First-principles data

Li_i (intralayer) in free-standing monolayer 2H-MoSe2 | HSE06 (remark: the same atoms are lower as another defect; not checked against measurements) | E_form (neutral, bcc Li reference) 2.64 eV
Si substitutional at the Se site of freestanding single-layer 2H-WSe2 | rev-vdW-DF2 (remark: a lower bound, as the guest's own compounds aren't counted; not checked against measurements) | formation energy in charge state 0, W-rich conditions, with Si in equilibrium with diamond-structure Si 2.17 eV | formation energy in charge state 0, Se-rich conditions, with Si in equilibrium with diamond-structure Si 2.91 eV
Cr_Mo–V_S complex in free-standing monolayer 2H-MoS2 | HSE06 (remark: a hybrid suits the metal reservoir poorly; not checked against measurements) | formation energy when neutral (from bcc Cr, bcc Mo and α-S) 4.18 eV
Ta_Mo–V_Te complex in free-standing monolayer 2H-MoTe2 | HSE06 (remark: a lower bound, as the guest's own compounds aren't counted; not checked against measurements) | formation energy at q = 0 under molybdenum-rich conditions with body-centered cubic tantalum as the Ta source 1.67 eV | formation energy at q = 0 under tellurium-rich conditions with body-centered cubic tantalum as the Ta source 1.17 eV
Mo substitutional at the W site of freestanding single-layer 2H-WTe2 | r2SCAN+rVV10 (remark: not checked against measurements) | E_f(q=0), references bcc Mo and bcc W -0.68 eV
O on S's site in free-standing monolayer 1T-SnS2 | r2SCAN+rVV10 (remark: a lower bound, as the guest's own compounds aren't counted; not checked against measurements) | defect formation energy in the neutral charge state, Sn-rich limit, O2 gas as the O reservoir -2.20 eV | defect formation energy in the neutral charge state, S-rich limit, O2 gas as the O reservoir -1.51 eV
intralayer Ti interstitial in free-standing monolayer InSe | r2SCAN+rVV10 (remark: the same atoms are lower as another defect; not checked against measurements) | neutral formation energy referenced to hcp Ti 2.02 eV
K adatom on a freestanding 1T-phase HfS2 monolayer | r2SCAN+rVV10 (remark: depends on the cell's size; not checked against measurements) | E_form (neutral, bcc K reference) -1.96 eV
N on S's site beside a vacancy of S in the same plane in free-standing monolayer 2H-WS2 | HSE06 (remark: a lower bound, as the guest's own compounds aren't counted; not checked against measurements) | defect formation energy in the neutral charge state, W-rich limit, N2 gas as the N reservoir 2.33 eV | defect formation energy in the neutral charge state, S-rich limit, N2 gas as the N reservoir 5.07 eV
Ga on B's site beside a vacancy of N in free-standing monolayer h-BN | rev-vdW-DF2 (remark: a lower bound, as the guest's own compounds aren't counted; not checked against measurements) | E^f[D^0] at the B-rich limit, with solid Ga as the Ga reservoir 5.63 eV | E^f[D^0] at the N-rich limit, with solid Ga as the Ga reservoir 5.63 eV
F on Se's site in free-standing monolayer 1T-PtSe2 | rev-vdW-DF2 (remark: a lower bound, as the guest's own compounds aren't counted; not checked against measurements) | defect formation energy in the neutral charge state, Pt-rich limit, F2 gas as the F reservoir -1.18 eV | defect formation energy in the neutral charge state, Se-rich limit, F2 gas as the F reservoir -0.74 eV
Pt_Pd in a penta-PdSe2 single layer without substrate | rev-vdW-DF2 (remark: a lower bound, as the guest's own compounds aren't counted; not checked against measurements) | formation energy at q = 0 under selenium-rich conditions with face-centered cubic platinum as the Pt source -0.39 eV | formation energy at q = 0 under palladium-rich conditions with face-centered cubic platinum as the Pt source -0.01 eV
Te-for-Se substitution in a freestanding 1T-phase ZrSe2 monolayer | r2SCAN+rVV10 (remark: a lower bound, as the guest's own compounds aren't counted; not checked against measurements) | E^f[D^0] at the Zr-rich limit, with solid Te as the Te reservoir -1.41 eV | E^f[D^0] at the Se-rich limit, with solid Te as the Te reservoir 0.83 eV